Calculated properties

1. cristobalite-type BAsO₄ [I4̄], +1.2% isotropic strain within the (110) plane: evGW0@r²SCAN calculated smallest direct gap 8.851 eV
2. BiSbSTeSe [Cm]: r²SCAN+D3(BJ) hole mass (harmonic mean over directions) 0.174 m_e, highest zone-centre vibration of the computed cell 242.7 cm⁻¹, energy of mixing from BiSbSTe2 and BiSbSSe2 in the C2/m structure 7.939 meV/atom
3. Cu₈NiTi₃ [P3̄m1]: PBEsol+SOC density of states within about 0.4 eV of the Fermi level 0.718 states/eV per atom
4. ZrVB4 [P6/mmm], 2 + 2 superlattice: SCAN volume 8.9 Å³/atom
5. Ir₂ZrCa [P4/mmm]: vdW-DF-cx (remark: doubtful) density of states within about 0.2 eV of the Fermi level 0.397 states/eV per atom, mean Fermi velocity 5.079 10⁵ m/s
6. Sr₂SCl₂ [R3̄m]: vdW-DF-cx elastic constant C13 9.75 GPa, elastic constant C33 18.56 GPa, elastic constant C44 7.41 GPa, Poisson's ratio (Hill average) 0.251
7. CaLi₂OS [P4/mmm]: r2SCAN meta-GGA electron effective mass 0.46 m_e
8. GaAgAu₂ [P4/mmm], with the lattice vectors of Pd₂AgGa: r2SCAN meta-GGA resistivity times mean free path, ρλ (in the basal plane) 8.182 10⁻¹⁶ Ω m², resistivity times mean free path, ρλ (along c) 9.678 10⁻¹⁶ Ω m²
9. SrRa₄O₅ [I4/m]: PET-MAD-S 1.6 (machine-learned potential) elastic constant C44 21.43 GPa, Poisson's ratio (Hill average) 0.341, longitudinal speed of sound in a polycrystal 3.395 km/s, transverse speed of sound in a polycrystal 1.667 km/s, elastic Debye temperature 198.0 K
10. Zn₂Ge₂Bi₃As [C2]: DFT (PBEsol) lowest optical phonon at the zone centre (negative if imaginary) 31.90 cm⁻¹
11. AlGa₂ZnBa [I4̄m2], -1% axial strain in the [001] direction: HSE06 hybrid DFT density of states within about 0.2 eV of the Fermi level 0.280 states/eV per atom, energy relative to the unstrained cell 0.547 meV/atom, uniaxial stress, positive in tension -0.774 GPa
12. PdLa₂Mg₂ [I4/mmm], -1.5% isotropic strain within the (001) plane: r2SCAN meta-GGA lowest optical phonon at the zone centre (negative if imaginary) 51.03 cm⁻¹
13. In4BP5 [I-4m2]: DFT (PBEsol) volume 22.2 Å³/atom
14. SnLiCsBr₆ [P312]: rev-vdW-DF2 volume 38.1 Å³/atom
15. BeZnSe2 [Pmc21]: PET-OMAD-S+D3(BJ) (machine-learned potential) mean lattice thermal conductivity at 300 K 19.14 W/(m K), mean lattice thermal conductivity at 300 K with a single isotope of each element 20.92 W/(m K)
16. NaKS [P4/nmm]: revPBE0 lowest optical phonon at the zone centre (negative if imaginary) 78.53 cm⁻¹
17. Sr3Ga2SnPb [Imm2]: HSE06 hybrid DFT calculated band gap 0.00 eV
18. GaAuI₄ [I4̄], with the lattice vectors of AgGaI₄: DFT-LDA calculated band gap 1.73 eV
19. CaSe₃ [Pc]: DFT (PBEsol) shear modulus (Hill average) 17.02 GPa, Young's modulus (Hill average) 44.71 GPa, Poisson's ratio (Hill average) 0.313, longitudinal speed of sound in a polycrystal 3.673 km/s, transverse speed of sound in a polycrystal 1.915 km/s, elastic Debye temperature 218.8 K
20. Y₃N₂ [C2/m]: r²SCAN+rVV10 density of states within about 0.4 eV of the Fermi level 0.353 states/eV per atom
21. HfSc₂MgO₆ [R3]: MGGAC (remark: doubtful) hole mass (harmonic mean over directions) 5.204 m_e
22. TiLi₂TeO₆ [Fm3̄m]: r2SCAN meta-GGA volume 11.1 Å³/atom
23. AgZn₂B [R3m]: PET-OMat-S (machine-learned potential) bulk modulus 91 GPa
24. Al₆As₅Sb [P4̄m2]: r2SCAN meta-GGA (remark: without LO-TO splitting) highest zone-center phonon 386 cm-1